Simulation summary

When MoVTaP₃ (Cm, #8) is calculated with PET-MAD-S 1.6 (machine-learned potential) (remark: without LO-TO splitting), the highest Γ-point phonon frequency is 408 cm-1.
We ran HSE06+D3 on HF (Cmc2₁, #36) (under 1 GPa) (remark: without LO-TO splitting) and found that its highest Γ-point phonon frequency is 3230 cm-1.
When CuAlTi₂ (P4/mmm, #123) is calculated with MACE-MPA-0 (machine-learned potential) (remark: without LO-TO splitting), the highest Γ-point phonon frequency is 318 cm-1.
We ran SevenNet-0 (machine-learned potential) on AlPd₂V (Fm3̄m, #225) (remark: not the ground state; without LO-TO splitting) and found that its highest Γ-point phonon frequency is 197 cm-1.
We ran DFT-r2SCAN on Zr2Zn3In (Pmm2) (remark: without LO-TO splitting) and found that its highest Γ-point phonon frequency is 241 cm-1.
We ran DFT-r2SCAN on Nb2CrMn (Fm-3m) (-1% uniaxial strain along [001]) (remark: without LO-TO splitting) and found that its highest Γ-point phonon frequency is 274 cm-1.
When Zn2Al2Se5 (P-3m1) is calculated with SevenNet-l3i5+D3(BJ) (machine-learned potential) (remark: without LO-TO splitting), the highest Γ-point phonon frequency is 456 cm-1.
When SnAuSb (P3m1, #156) is calculated with vdW-DF-cx (remark: without LO-TO splitting), the highest Γ-point phonon frequency is 135 cm-1.
When MnHfBr6 (R-3) is calculated with DFT-PBEsol (remark: without LO-TO splitting), the highest Γ-point phonon frequency is 208 cm-1.
When ZnFe₆Si (P4/mmm, #123) is calculated with DFT-r2SCAN (remark: doubtful: it relaxed to a cell whose proportions differ from the given one's by over 8%; without LO-TO splitting), the highest Γ-point phonon frequency is 349 cm-1.
We ran DFT-PBEsol on ZnCdMg₂S₄ (P4̄m2, #115) (remark: without LO-TO splitting) and found that its highest Γ-point phonon frequency is 400 cm-1.
We ran r2SCAN+D3(BJ) on AlMg₂NaS₄ (I4̄2m, #121) (remark: without LO-TO splitting) and found that its highest Γ-point phonon frequency is 450 cm-1.
When Cs4ZnP2 (R-3m) (-0.8% biaxial strain in the (0001) plane) is calculated with DFT-PBEsol (remark: without LO-TO splitting), the highest Γ-point phonon frequency is 409 cm-1.
When alpha-FeSi₂ (-0.8% isotropic strain within the (001) plane) is calculated with PET-OMat-S (machine-learned potential) (remark: without LO-TO splitting), the highest Γ-point phonon frequency is 535 cm-1.
We ran DFT-HSE06 on CdHe₂HfF₆ (Fm3̄m, #225) (remark: without LO-TO splitting) and found that its highest Γ-point phonon frequency is 646 cm-1.
We ran DFT-r2SCAN on ZrSc₂CdO (P4/mmm, #123) (remark: without LO-TO splitting) and found that its highest Γ-point phonon frequency is 480 cm-1.
When TaGeP (P4/nmm, #129) is calculated with HISS (remark: without LO-TO splitting), the highest Γ-point phonon frequency is 388 cm-1.
When GaIn₂AsSb₂ (P3m1, #156) (-1.5% isotropic strain within the (0001) plane) is calculated with SG4 (remark: without LO-TO splitting), the highest Γ-point phonon frequency is 219 cm-1.
When Nb₂W₂SSe₇ (P3m1, #156) is calculated with GFN1-xTB (tight binding) (remark: doubtful: it relaxed to a cell whose proportions differ from the given one's by over 8%; without LO-TO splitting), the highest Γ-point phonon frequency is 331 cm-1.
We ran PET-OMAD-S (machine-learned potential) on SrMgZn (P4/nmm) (remark: without LO-TO splitting) and found that its highest Γ-point phonon frequency is 226 cm-1.
When D022 InPd₃ (+2% (110) biaxial strain, out-of-plane dimension fixed) is calculated with DFT-HSE06 (remark: without LO-TO splitting), the highest Γ-point phonon frequency is 180 cm-1.
We ran MACE-MPA-0 (machine-learned potential) on Al₂Y (P6/mmm, #191) (+1% isotropic strain within the (0001) plane) (remark: without LO-TO splitting) and found that its highest Γ-point phonon frequency is 324 cm-1.
When Mg3BeSe2Te2 (R3m) is calculated with PET-OMat-S+D3(BJ) (machine-learned potential) (remark: without LO-TO splitting), the highest Γ-point phonon frequency is 472 cm-1.
We ran MACE-MPA-0 (machine-learned potential) on Ag₂AuCo (R3m, #160) (in the unit cell of PtAuAg₂) (remark: without LO-TO splitting) and found that its highest Γ-point phonon frequency is 165 cm-1.